DFT results

ωB97M-V//r²SCAN+rVV10 gives the etch reaction GaF3(s) + Hdmae(g) → GaF2(dmae)(g) + HF(g) (dmae = 2-dimethylaminoethoxide) of GaF3 bulk phase (R-3c) (remark: only r2SCAN+rVV10 has a lab check's verdict) a net reaction energy per atom removed of 1.69 eV.